Simulation summary

(41-51) twin in WC-type TaN / r2SCAN meta-GGA (remark: a lower structure may exist) / closest N-N contact distance 2.70 Å / minimum N-Ta distance 1.98 Å / closest Ta-Ta contact distance 2.70 Å